First-principles data

the PtSe2/In2Te3 heterobilayer with polar α-In2Se3-type In2Te3 (2×2 on √3×√3 cells, rotated by 30°, the polar layer strained to fit) was studied in r²SCAN+rVV10 (remark: not checked against measurements), where its biaxial strain of the α-In2Se3-type In2Te3 layer equals -1.54 %, its magnitude of the electrostatic potential difference between the vacua on either side of a lone α-In2Se3-type In2Te3 layer on this lattice equals 1.026 V and its in-plane strain εxx = εyy of the PtSe2 layer equals 0.00 %.